Relaxed structures from a DFT study of C on Al's site next to a vacancy of Al in Al2O3 (R-3c)

They can include metastable forms, forms that only their symmetry keeps from distorting, and reference structures, such as a clean host or a free molecule. Many lattices were held, and may come from another functional. Learned potentials proposed many of the starting structures, and made any amorphous part.

A supercell with the defect (30 Al, 1 C and 48 O atoms, charge +3, net moment 5 μB), relaxed in r2SCAN:
79
Lattice="4.7596 8.2438 0 9.5191 0 0 4.7596 -2.7479 -8.6642" pbc="T T T"
Al 14.28 5.495 -8.643
Al 9.51 0.036 -8.384
Al 14.278 -0.001 -8.406
Al 11.872 4.094 -8.383
Al 16.695 4.113 -8.384
O 10.426 -1.388 -7.667
O 15.002 4.028 -7.663
O 12.652 5.598 -7.657
O 5.694 -1.358 -7.563
O 7.88 -0.112 -7.567
O 12.637 -0.131 -7.562
O 10.252 1.498 -7.563
O 14.988 1.486 -7.563
O 8.068 2.737 -7.563
O 12.815 2.756 -7.567
O 10.235 4.01 -7.561
O 17.38 5.598 -7.568
Al 7.126 1.373 -6.794
Al 11.904 1.357 -6.797
Al 9.524 5.511 -6.796
Al 7.258 -1.48 -6.335
Al 11.735 -1.433 -6.332
Al 9.519 2.749 -6.282
Al 14.315 2.893 -6.343
O 3.884 -1.684 -5.454
O 6.656 0.088 -5.453
O 13.253 1.593 -5.456
O 11.198 0.106 -5.41
O 8.618 1.36 -5.375
O 6.389 2.609 -5.408
O 11.174 2.662 -5.375
O 8.766 4.226 -5.375
O 10.966 5.528 -5.408
O 8.757 -1.459 -5.239
O 13.54 4.178 -5.233
O 15.771 5.512 -5.242
Al 9.594 0.025 -4.506
Al 7.116 4.05 -4.513
Al 11.83 4.178 -4.506
Al 7.168 1.352 -4.122
Al 11.903 1.407 -4.126
Al 9.481 5.485 -4.12
Al 14.287 5.504 -4.022
O 3.469 -0.001 -3.291
C 4.76 0 -3.286
O 5.404 1.119 -3.288
O 10.165 7.128 -3.288
O 8.05 0.002 -3.213
O 10.292 1.268 -3.239
O 7.848 2.825 -3.241
O 12.64 2.851 -3.224
O 5.663 4.066 -3.208
O 10.416 4.158 -3.24
O 7.875 5.395 -3.208
O 12.589 5.425 -3.206
O 15.064 7.003 -3.2
Al 9.518 2.748 -2.391
Al 4.726 2.713 -2.294
Al 7.188 6.856 -2.293
Al 11.889 6.921 -2.295
Al 9.551 -0.015 -1.891
Al 7.114 4.104 -1.895
Al 11.899 4.16 -1.891
O 1.675 -0.103 -1.095
O 8.818 1.479 -1.082
O 6.215 2.726 -1.1
O 10.975 2.777 -1.086
O 4.023 4.012 -1.056
O 8.771 3.99 -1.082
O 6.412 5.599 -1.055
O 11.15 5.623 -1.101
O 13.363 6.875 -1.055
O 6.397 -0.117 -0.98
O 4.039 1.476 -0.98
O 8.599 6.885 -0.979
Al 2.347 1.405 -0.265
Al 7.181 1.386 -0.265
Al 9.509 5.454 -0.269
Al 4.76 5.496 -0.248

A supercell with the defect (30 Al, 1 C and 48 O atoms, charge +3, net moment 5 μB), relaxed in HSE06:
79
Lattice="4.7596 8.2438 0 9.5191 0 0 4.7596 -2.7479 -8.6642" pbc="T T T"
Al 14.283 5.496 -8.647
Al 9.507 0.037 -8.389
Al 14.272 0 -8.399
Al 11.88 4.085 -8.379
Al 16.697 4.121 -8.388
O 10.41 -1.385 -7.668
O 15.001 4.017 -7.682
O 12.655 5.594 -7.65
O 5.686 -1.363 -7.555
O 7.876 -0.119 -7.563
O 12.635 -0.135 -7.555
O 10.242 1.498 -7.563
O 15.002 1.481 -7.557
O 8.073 2.747 -7.566
O 12.822 2.747 -7.558
O 10.241 4.009 -7.559
O 17.371 5.599 -7.562
Al 11.891 1.343 -6.808
Al 7.146 1.385 -6.802
Al 9.507 5.496 -6.794
Al 7.216 -1.488 -6.376
Al 14.347 2.876 -6.373
Al 11.677 -1.482 -6.303
Al 9.522 2.755 -6.27
O 13.255 1.587 -5.454
O 3.873 -1.685 -5.441
O 6.667 0.09 -5.445
O 11.186 0.106 -5.404
O 8.606 1.353 -5.385
O 6.397 2.61 -5.407
O 11.182 2.654 -5.379
O 8.773 4.245 -5.382
O 10.966 5.535 -5.403
O 15.722 5.49 -5.265
O 8.742 -1.459 -5.235
O 13.524 4.132 -5.223
Al 9.598 0.057 -4.482
Al 7.107 4.106 -4.537
Al 11.806 4.178 -4.5
Al 7.18 1.391 -4.109
Al 11.896 1.413 -4.117
Al 9.473 5.479 -4.093
Al 14.349 5.499 -4.012
O 3.481 0.009 -3.29
C 4.766 0.009 -3.283
O 5.408 1.122 -3.291
O 10.168 7.142 -3.292
O 8.054 0.004 -3.234
O 10.295 1.281 -3.23
O 7.86 2.845 -3.242
O 12.656 2.862 -3.242
O 5.67 4.064 -3.202
O 10.427 4.161 -3.232
O 7.899 5.397 -3.173
O 12.612 5.437 -3.231
O 15.062 7.019 -3.193
Al 9.519 2.755 -2.379
Al 4.736 2.721 -2.292
Al 7.195 6.849 -2.292
Al 11.904 6.927 -2.301
Al 9.557 -0.012 -1.878
Al 7.131 4.11 -1.901
Al 11.907 4.162 -1.894
O 1.681 -0.103 -1.094
O 8.822 1.479 -1.077
O 6.22 2.731 -1.1
O 10.981 2.78 -1.084
O 4.025 4.015 -1.058
O 8.782 3.984 -1.067
O 6.415 5.6 -1.05
O 11.161 5.627 -1.116
O 13.368 6.879 -1.056
O 6.404 -0.11 -0.98
O 4.04 1.48 -0.984
O 8.601 6.889 -0.973
Al 2.349 1.405 -0.282
Al 9.519 5.457 -0.283
Al 7.183 1.397 -0.249
Al 4.764 5.499 -0.247

A supercell with the defect (30 Al, 1 C and 48 O atoms, charge +3, net moment 5 μB), relaxed in PBEsol:
79
Lattice="4.7596 8.2438 0 9.5191 0 0 4.7596 -2.7479 -8.6642" pbc="T T T"
Al 14.279 5.492 -8.627
Al 9.517 0.038 -8.375
Al 14.278 0.001 -8.408
Al 11.866 4.101 -8.375
Al 16.692 4.105 -8.375
O 5.701 -1.354 -7.581
O 10.422 -1.392 -7.639
O 7.88 -0.105 -7.575
O 12.632 -0.137 -7.58
O 10.261 1.502 -7.566
O 14.981 1.494 -7.584
O 8.066 2.728 -7.565
O 12.81 2.757 -7.571
O 10.227 4.017 -7.565
O 15.001 4.03 -7.643
O 12.654 5.602 -7.642
O 17.384 5.596 -7.571
Al 7.105 1.366 -6.791
Al 11.921 1.354 -6.784
Al 9.527 5.53 -6.787
Al 7.255 -1.451 -6.31
Al 11.776 -1.431 -6.309
Al 9.519 2.75 -6.29
Al 14.29 2.878 -6.313
O 3.906 -1.665 -5.457
O 6.635 0.1 -5.459
O 13.261 1.567 -5.457
O 11.204 0.106 -5.413
O 8.632 1.371 -5.369
O 6.387 2.607 -5.411
O 11.151 2.665 -5.371
O 8.774 4.209 -5.37
O 10.966 5.532 -5.414
O 8.764 -1.442 -5.245
O 13.524 4.178 -5.242
O 15.795 5.498 -5.246
Al 9.601 0.026 -4.514
Al 7.125 4.037 -4.519
Al 11.83 4.177 -4.521
Al 7.149 1.333 -4.141
Al 11.928 1.402 -4.144
Al 9.477 5.508 -4.141
Al 14.28 5.497 -4.053
O 3.467 -0.004 -3.278
C 4.759 -0.001 -3.28
O 5.403 1.121 -3.277
O 10.169 7.126 -3.281
O 8.053 0.003 -3.209
O 10.304 1.262 -3.24
O 7.84 2.813 -3.241
O 12.629 2.848 -3.208
O 5.655 4.059 -3.212
O 10.412 4.168 -3.244
O 7.873 5.388 -3.207
O 12.587 5.431 -3.215
O 15.07 6.993 -3.21
Al 9.519 2.747 -2.41
Al 4.723 2.701 -2.298
Al 7.192 6.859 -2.296
Al 11.882 6.921 -2.298
Al 9.557 -0.018 -1.893
Al 7.109 4.101 -1.894
Al 11.897 4.16 -1.897
O 1.679 -0.106 -1.093
O 8.82 1.478 -1.093
O 6.211 2.719 -1.095
O 10.973 2.778 -1.095
O 4.023 4.011 -1.059
O 8.768 3.988 -1.092
O 6.413 5.6 -1.057
O 11.147 5.627 -1.101
O 13.359 6.875 -1.058
O 6.39 -0.117 -0.977
O 4.043 1.469 -0.977
O 8.603 6.888 -0.979
Al 2.347 1.407 -0.262
Al 7.188 1.381 -0.264
Al 4.76 5.498 -0.251
Al 9.506 5.451 -0.262

A supercell with the defect (30 Al, 1 C and 48 O atoms, charge +3, net moment 5 μB), relaxed in RPBE:
79
Lattice="4.7596 8.2438 0 9.5191 0 0 4.7596 -2.7479 -8.6642" pbc="T T T"
Al 14.279 5.492 -8.623
Al 9.515 0.037 -8.373
Al 14.278 0.001 -8.408
Al 11.868 4.1 -8.373
Al 16.692 4.107 -8.373
O 5.696 -1.356 -7.579
O 10.414 -1.391 -7.628
O 7.88 -0.104 -7.57
O 12.635 -0.132 -7.578
O 10.263 1.497 -7.565
O 14.985 1.49 -7.582
O 8.062 2.729 -7.564
O 12.809 2.756 -7.568
O 10.23 4.02 -7.563
O 15.006 4.037 -7.631
O 12.658 5.594 -7.629
O 17.385 5.595 -7.568
Al 7.108 1.366 -6.787
Al 11.92 1.356 -6.782
Al 9.525 5.528 -6.784
Al 7.246 -1.452 -6.313
Al 11.778 -1.425 -6.312
Al 9.519 2.749 -6.287
Al 14.294 2.873 -6.316
O 3.911 -1.642 -5.454
O 6.61 0.093 -5.456
O 13.278 1.551 -5.454
O 11.203 0.102 -5.411
O 8.63 1.369 -5.373
O 6.385 2.611 -5.409
O 11.154 2.665 -5.374
O 8.773 4.211 -5.373
O 10.969 5.533 -5.411
O 8.763 -1.439 -5.253
O 13.522 4.178 -5.252
O 15.795 5.497 -5.255
Al 9.601 0.03 -4.516
Al 7.128 4.037 -4.52
Al 11.828 4.174 -4.521
Al 7.147 1.335 -4.142
Al 11.929 1.4 -4.144
Al 9.479 5.509 -4.141
Al 14.28 5.497 -4.051
O 3.463 -0.005 -3.277
C 4.759 -0.001 -3.279
O 5.404 1.124 -3.276
O 10.171 7.123 -3.28
O 8.047 0.001 -3.214
O 10.306 1.265 -3.24
O 7.842 2.809 -3.241
O 12.634 2.844 -3.212
O 5.652 4.06 -3.214
O 10.408 4.168 -3.243
O 7.876 5.394 -3.212
O 12.59 5.435 -3.217
O 15.072 6.99 -3.213
Al 9.519 2.747 -2.409
Al 4.723 2.702 -2.296
Al 7.193 6.858 -2.295
Al 11.882 6.921 -2.296
Al 9.558 -0.019 -1.893
Al 7.108 4.1 -1.894
Al 11.896 4.161 -1.897
O 1.679 -0.103 -1.093
O 8.818 1.473 -1.093
O 6.214 2.718 -1.095
O 10.977 2.778 -1.094
O 4.021 4.014 -1.059
O 8.766 3.992 -1.092
O 6.412 5.596 -1.058
O 11.145 5.625 -1.101
O 13.364 6.876 -1.058
O 6.388 -0.111 -0.981
O 4.039 1.464 -0.98
O 8.609 6.887 -0.982
Al 2.346 1.408 -0.262
Al 7.188 1.381 -0.264
Al 9.506 5.451 -0.262
Al 4.76 5.497 -0.25
